First-principles data

[r2SCAN+rVV10] TiSnP2O8 [P21/m]: elastic stiffness constant C11 = 94.9 GPa, elastic stiffness constant C12 = 13.4 GPa, elastic stiffness constant C13 = 39.7 GPa, elastic stiffness constant C22 = 165 GPa, elastic stiffness constant C23 = 72.8 GPa, elastic stiffness constant C33 = 75.7 GPa
[DFT (r2SCAN)] Zn3Co4Nb2 [C2/m]: elastic stiffness constant C44 = 57.7 GPa, elastic stiffness constant C55 = 60.3 GPa, elastic stiffness constant C66 = 92.0 GPa, elastic stiffness constant C15 = 32.1 GPa, elastic stiffness constant C25 = -36.2 GPa, elastic stiffness constant C35 = 10.1 GPa
[DFT (r2SCAN)] K2Be(SeO4)2·2H2O [P21/c]: elastic stiffness constant C44 = 9.1 GPa, elastic stiffness constant C55 = 10.6 GPa, elastic stiffness constant C66 = 13.7 GPa, elastic stiffness constant C15 = 1.9 GPa, elastic stiffness constant C25 = 0.1 GPa, elastic stiffness constant C35 = -6.3 GPa
[DFT (r2SCAN)] Au3PdY4 [Pmm2]: elastic stiffness constant C11 = 108 GPa, elastic stiffness constant C12 = 70.4 GPa, elastic stiffness constant C13 = 67.4 GPa, elastic stiffness constant C22 = 128 GPa, elastic stiffness constant C23 = 81.3 GPa, elastic stiffness constant C33 = 138 GPa
[DFT (r2SCAN)] strontium carbonate [P21/m]: elastic stiffness constant C11 = 113 GPa, elastic stiffness constant C12 = 61.4 GPa, elastic stiffness constant C13 = 52.3 GPa, elastic stiffness constant C22 = 157 GPa, elastic stiffness constant C23 = 24.5 GPa, elastic stiffness constant C33 = 92.7 GPa
[DFT (r2SCAN)] AlIn2 [C2/c]: elastic stiffness constant C46 = 0.9 GPa
[r2SCAN+rVV10] MnMgTe2 [R3m]: elastic stiffness constant C11 = 60.6 GPa, elastic stiffness constant C12 = 32.4 GPa, elastic stiffness constant C13 = 28.9 GPa, elastic stiffness constant C33 = 63.6 GPa, elastic stiffness constant C44 = 10.8 GPa, elastic stiffness constant C14 = -4.6 GPa
[DFT (r2SCAN)] SnY6P3S2 [C2/m]: elastic stiffness constant C46 = -6.9 GPa
[DFT (r2SCAN)] NiCu3 [Pnma]: elastic stiffness constant C11 = 278 GPa, elastic stiffness constant C12 = 110 GPa, elastic stiffness constant C13 = 155 GPa, elastic stiffness constant C22 = 314 GPa, elastic stiffness constant C23 = 109 GPa, elastic stiffness constant C33 = 274 GPa
[DFT (r2SCAN)] GaIr3Sc2 [P-3m1]: elastic stiffness constant C11 = 334 GPa, elastic stiffness constant C12 = 133 GPa, elastic stiffness constant C13 = 130 GPa, elastic stiffness constant C33 = 342 GPa, elastic stiffness constant C44 = 93.8 GPa, elastic stiffness constant C14 = 7.8 GPa
[DFT (r2SCAN)] ordered Zr0.5Ti1.5Ru [P4/mmm]: elastic stiffness constant C11 = 334 GPa, elastic stiffness constant C12 = 84.7 GPa, elastic stiffness constant C13 = 96.3 GPa, elastic stiffness constant C33 = 231 GPa, elastic stiffness constant C44 = 77.5 GPa, elastic stiffness constant C66 = 65.8 GPa
[DFT (r2SCAN)] La4C7 [P21/c]: elastic stiffness constant C11 = 148 GPa, elastic stiffness constant C12 = 71.4 GPa, elastic stiffness constant C13 = 64.9 GPa, elastic stiffness constant C22 = 168 GPa, elastic stiffness constant C23 = 59.4 GPa, elastic stiffness constant C33 = 162 GPa
[DFT (r2SCAN)] Cu3P11 [Cm]: elastic stiffness constant C44 = 49.7 GPa, elastic stiffness constant C55 = 60.6 GPa, elastic stiffness constant C66 = 57.9 GPa, elastic stiffness constant C15 = 12.0 GPa, elastic stiffness constant C25 = -12.6 GPa, elastic stiffness constant C35 = 18.5 GPa
[DFT (r2SCAN)] BBO [Pbcn]: elastic stiffness constant C11 = 161 GPa, elastic stiffness constant C12 = 60.7 GPa, elastic stiffness constant C13 = 49.6 GPa, elastic stiffness constant C22 = 221 GPa, elastic stiffness constant C23 = 30.8 GPa, elastic stiffness constant C33 = 55.0 GPa
[DFT (r2SCAN)] AlCu3Ti [Cmcm]: elastic stiffness constant C11 = 279 GPa, elastic stiffness constant C12 = 135 GPa, elastic stiffness constant C13 = 46.2 GPa, elastic stiffness constant C22 = 185 GPa, elastic stiffness constant C23 = 129 GPa, elastic stiffness constant C33 = 278 GPa
[r2SCAN+rVV10] As2Se2S [C2/m]: elastic stiffness constant C11 = 26.6 GPa, elastic stiffness constant C12 = 14.5 GPa, elastic stiffness constant C13 = 8.8 GPa, elastic stiffness constant C22 = 106 GPa, elastic stiffness constant C23 = 15.2 GPa, elastic stiffness constant C33 = 25.4 GPa
[DFT (r2SCAN)] Ca2As3 [P2/c]: elastic stiffness constant C44 = 23.0 GPa, elastic stiffness constant C55 = 27.2 GPa, elastic stiffness constant C66 = 41.2 GPa, elastic stiffness constant C15 = -1.3 GPa, elastic stiffness constant C25 = -1.6 GPa, elastic stiffness constant C35 = -4.5 GPa
[r2SCAN+rVV10] magnesium telluride [R3m]: elastic stiffness constant C11 = 57.1 GPa, elastic stiffness constant C12 = 31.9 GPa, elastic stiffness constant C13 = 26.5 GPa, elastic stiffness constant C33 = 62.8 GPa, elastic stiffness constant C44 = 11.2 GPa, elastic stiffness constant C14 = 1.7 GPa
[DFT (r2SCAN)] Y3ReO7 [C2221]: elastic stiffness constant C11 = 193 GPa, elastic stiffness constant C12 = 84.6 GPa, elastic stiffness constant C13 = 106 GPa, elastic stiffness constant C22 = 302 GPa, elastic stiffness constant C23 = 122 GPa, elastic stiffness constant C33 = 309 GPa
[r2SCAN+rVV10] Bi2SrS4 [Pnma]: elastic stiffness constant C11 = 47.8 GPa, elastic stiffness constant C12 = 29.6 GPa, elastic stiffness constant C13 = 29.3 GPa, elastic stiffness constant C22 = 109 GPa, elastic stiffness constant C23 = 47.4 GPa, elastic stiffness constant C33 = 108 GPa
[r2SCAN+U] MnTiWO6 [P-31c]: elastic stiffness constant C11 = 304 GPa, elastic stiffness constant C12 = 141 GPa, elastic stiffness constant C13 = 66.1 GPa, elastic stiffness constant C33 = 152 GPa, elastic stiffness constant C44 = 48.0 GPa, elastic stiffness constant C15 = -0.6 GPa
[DFT (r2SCAN)] Nb2Ca4O9 [P21/c]: elastic stiffness constant C44 = 67.2 GPa, elastic stiffness constant C55 = 77.3 GPa, elastic stiffness constant C66 = 64.9 GPa, elastic stiffness constant C15 = -1.5 GPa, elastic stiffness constant C25 = 5.1 GPa, elastic stiffness constant C35 = 2.9 GPa
[r2SCAN+rVV10] GeOSe [P21/c]: elastic stiffness constant C44 = 9.6 GPa, elastic stiffness constant C55 = 20.1 GPa, elastic stiffness constant C66 = 13.2 GPa, elastic stiffness constant C15 = -8.7 GPa, elastic stiffness constant C25 = -0.6 GPa, elastic stiffness constant C35 = -8.0 GPa
[DFT (r2SCAN)] Bi2InGaO6 [P21/c]: elastic stiffness constant C44 = 77.4 GPa, elastic stiffness constant C55 = 74.6 GPa, elastic stiffness constant C66 = 55.0 GPa, elastic stiffness constant C15 = -3.9 GPa, elastic stiffness constant C25 = 1.6 GPa, elastic stiffness constant C35 = 15.3 GPa
[DFT (r2SCAN)] Cu3FeSe4 [Pmn21]: elastic stiffness constant C44 = 16.6 GPa, elastic stiffness constant C55 = 15.9 GPa, elastic stiffness constant C66 = 14.5 GPa
[DFT (r2SCAN)] Sc4GeTe3 [I4/mmm]: elastic stiffness constant C11 = 171 GPa, elastic stiffness constant C12 = 23.2 GPa, elastic stiffness constant C13 = 25.1 GPa, elastic stiffness constant C33 = 126 GPa, elastic stiffness constant C44 = 29.6 GPa, elastic stiffness constant C66 = 31.7 GPa
[DFT (r2SCAN)] Al4Sr9Ba3O16F4 [P422]: elastic stiffness constant C11 = 163 GPa, elastic stiffness constant C12 = 60.1 GPa, elastic stiffness constant C13 = 62.6 GPa, elastic stiffness constant C33 = 205 GPa, elastic stiffness constant C44 = 68.2 GPa, elastic stiffness constant C66 = 57.2 GPa
[DFT (r2SCAN)] platinum digermanide [P21/c]: elastic stiffness constant C11 = 171 GPa, elastic stiffness constant C12 = 120 GPa, elastic stiffness constant C13 = 78.4 GPa, elastic stiffness constant C22 = 194 GPa, elastic stiffness constant C23 = 104 GPa, elastic stiffness constant C33 = 168 GPa
[DFT (r2SCAN)] Ta12O29 [C2/m]: elastic stiffness constant C11 = 351 GPa, elastic stiffness constant C12 = 162 GPa, elastic stiffness constant C13 = 67.3 GPa, elastic stiffness constant C22 = 353 GPa, elastic stiffness constant C23 = 114 GPa, elastic stiffness constant C33 = 382 GPa
[DFT (r2SCAN)] GaCuRuMg [Pmmm]: elastic stiffness constant C11 = 219 GPa, elastic stiffness constant C12 = 128 GPa, elastic stiffness constant C13 = 98.7 GPa, elastic stiffness constant C22 = 275 GPa, elastic stiffness constant C23 = 60.1 GPa, elastic stiffness constant C33 = 230 GPa
[DFT (r2SCAN)] RuSrN3 [P2/m]: elastic stiffness constant C44 = 7.5 GPa, elastic stiffness constant C55 = 70.0 GPa, elastic stiffness constant C66 = 36.3 GPa, elastic stiffness constant C15 = -6.9 GPa, elastic stiffness constant C25 = -16.3 GPa, elastic stiffness constant C35 = -15.2 GPa
[r2SCAN+U] NiYSrO4 [I4mm]: elastic stiffness constant C11 = 287 GPa, elastic stiffness constant C12 = 51.3 GPa, elastic stiffness constant C13 = 111 GPa, elastic stiffness constant C33 = 271 GPa, elastic stiffness constant C44 = 88.9 GPa, elastic stiffness constant C66 = 71.0 GPa